Computed values

crystal & space group & case & theory & remark & workfunction [eV] \\
\hline
Sr2MgNiIn6 & P-3m1 & (10-10) surface, 17.9 Å film & r2SCAN & - & 3.45 \\
GeTe2 & I-42d & (110)-oriented surface, 20.5 Å thick film & LDA & - & 4.99 \\
S3SeSnTi & Cm & sheet, N = 2 layers & rVV10 & doubtful & 6.24 \\
CoTi2 & - & (001) film, t_film ≈ 10 Å, surface ∥ parent {100}_cubic & HSE12s & doubtful & 3.93 \\
Cr5V4 & I4/mmm & (110)-oriented surface, 12.2 Å thick film & PBEsol & - & 4.88 \\
Zr3Zn4In2 & C2/m & (010) surface, 8.8 Å film & PBEsol & - & 4.38 \\
BaCoSi2 & Pmmn & (100)-oriented surface, 7.7 Å thick film & PBEsol & - & 3.05 \\
FNiO2 & C222_1 & (110)-oriented surface, 4.0 Å thick film & r²SCAN+SOC & - & 5.88 \\
Cu2La & - & (110) film, about 13 Å thick, with gold in place of the outermost copper & HSE06 & - & 3.32 \\
Ag5Ba3 & Cmcm & (110)-oriented surface, 8.9 Å thick film & GAM & - & 2.64 \\
Bi2SbTe & R-3m & (10-10)-oriented surface, 6.6 Å thick film & r2SCAN & - & 4.51 \\
TaPt2Si3 & - & (010) film, about 9 Å thick (on the ordered crystal's own axes), with Ti for the outermost Ta & PBEsol & - & 4.00 \\
CuIn3 & P2_1/m & (010)-oriented surface, 11.8 Å thick film & PBEsol & - & 4.04 \\
HfIr2Mg & Fm-3m & (110)-oriented surface, 6.7 Å thick film & MS1 & - & 4.47 \\
TiNi2Si3 & I4/mmm & (101) surface, 11.0 Å film & optPBE-vdW & - & 4.63 \\
Mg4In3Ga2 & - & (110) film, about 8 Å thick (on the ordered crystal's own axes), with Al for the outermost In & LDA & - & 3.85 \\
Os2U & P6_3/mmc & (10-10)-oriented surface, 14.0 Å thick film & optPBE-vdW & - & 4.10 \\
BaCu2Al & R-3m & (10-10) surface, 7.4 Å film & HSEsol & - & 3.44 \\
Cl2GeY2 & - & neutral yttrium monovacancy in a sheet, 45-atom supercell & PBEsol & doubtful & 4.20 \\
CuTi3 & P4/mmm & (110)-oriented surface, 8.1 Å thick film & SOGGA & - & 3.95 \\
MgTaGe & - & (001) film, about 14 Å thick (on the ordered crystal's own axes), with Cd for the outermost Mg & SOGGA & - & 4.39 \\
Au5SnY6 & Cmmm & (010)-oriented surface, 7.6 Å thick film & r2SCAN & - & 3.33 \\
CrRh8 & - & (100) film, about 8 Å thick ({110} on the underlying cubic axes), with Au for the outermost Rh & r2SCAN & doubtful & 5.04 \\
Ag2SnZn2 & P4/mbm & (100)-oriented surface, 11.8 Å thick film & PBEsol & - & 4.32 \\
Mg6Sn3Sr2 & P-62m & (10-10)-oriented surface, 7.5 Å thick film & r2SCAN & - & 3.46 \\
Pt3Rh & R-3m & (11-20)-oriented surface, 12.4 Å thick film & r2SCAN & - & 5.15 \\
PdPt3W2 & Pmm2 & (110)-oriented surface, 6.8 Å thick film & HSE06 & - & 5.29 \\
Zr2FePd & P4/mmm & (110) surface, 9.0 Å film & r2SCAN & - & 3.79 \\
Fe3Ni2Pt4 & C2/m & (100)-oriented surface, 15.7 Å thick film & r2SCAN & - & 4.51 \\
CoNi2Ta & I-4m2 & (100)-oriented surface, 7.2 Å thick film & MS-PBEl & - & 4.41 \\
S2Se6Sn3Ta & P2/m & sheet, N = 2 layers & TM & doubtful & 5.34 \\
IrO3 & R-3c & (11-20) surface, 7.2 Å film & r2SCAN & - & 6.80 \\